crystal & symmetry & system & theory & result & expt. \\
\hline
Mg1 O6 Si2 Zn1 & #146 & vanadium-for-silicon substitution (site 1 of 2), V doping level: 7.14% & DFT-PBEsol & cell spin magnetic moment 1 μB; largest single-site spin moment (m_max) 0.762 μB & - \\
PbSnSSe & R3m & (11-20) surface, 6.3 Å film & DFT-PBEsol & electron affinity (EA) 4.0 eV & - \\
B1 ZnO(110) surface & - & 15.1 Å slab & DFT-HSE06 & VBM depth below vacuum 6.2 eV & ZnO (P63mc): ionisation energy 7.82 eV (photothreshold) \\
Ag2 Al1 In1 O16 W4 & #3 & - & PET-MAD-S 1.6+D3(BJ) (machine-learned potential) & transverse sound velocity v_t of the polycrystalline aggregate 2.209 km s⁻¹; θ_D^el 323.3 K & - \\
Hf3 N6 Nb2 Ta1 & #156 & zirconium-for-hafnium substitution (site 1 of 3), 1 out of 12 & MACE-MPA-0 (machine-learned potential) & substitution energy E_sub 0.2 eV & - \\
Hf1 Nb1 O8 Ta2(010) surface & #44 & 10.5 Å slab & DFT-PBEsol & DOS within ~0.2 eV of E_F 0.397 states/eV per atom & - \\
Co2 P1 & #139 & neutral cobalt vacancy, +1.5% biaxial strain in the (001) plane, 24-atom supercell & DFT-PBEsol & mean radial shift ⟨Δr⟩ of the defect's first neighbours (negative if inward) 0.025 Å; greatest distance moved by any host atom 0.051 Å & - \\
Si3CGe2 & P3m1 & (11-20) surface, 3.6 Å film & DFT-PBEsol & avg. NN distance r_NN 2.084 Å; vertical distance between the film's topmost and bottommost nuclei 2.806 Å; closest atom–atom distance 1.806 Å & - \\
N1 Ti1 & - & - & DFT-PBEsol & DOS within ~0.2 eV of E_F 0.421 states/eV per atom; mean carrier speed at the Fermi energy 7.072 10⁵ m/s & - \\
Cu1 I1 & #156 & - & PBE+D3(BJ) & conduction-band effective mass 0.21 m_0 & Cu1 I1 (cubic (Td)): electron mass 0.3 m_e (single crystal) \\
Sr2OS & R-3m & (11-20) surface, 4.0 Å film & DFT-PBE & electron affinity (EA) 1.9 eV & - \\
S2 Se1 Sn2 Te1 & #156 & neutral tin on the tellurium site, 24-atom supercell, -0.75% in-plane biaxial strain, (0001)-oriented in the ordered crystal's frame, pure-element reservoirs & PBE+D3(BJ) & formation enthalpy -0.2 eV & - \\